Computed values

When monoclinic Pt2SnSiS2 (P21, #4) is calculated with DFT-PBEsol, the computed band gap is 0.70 eV.

We ran DFT-HSE06 on cubic CaAu4Sb (F-43m, #216) (using the SrAu4Sb cell parameters) and found that its computed band gap is 0.00 eV.

We ran DFT-HSE06 on tetragonal Pd2InTi (P4/mmm, #123) and found that its computed band gap is 0.00 eV.

We ran DFT-HSE06 on Au2Cu2SnSb (I4mm) (-2% biaxial strain in the (001) plane) and found that its computed band gap is 0.00 eV.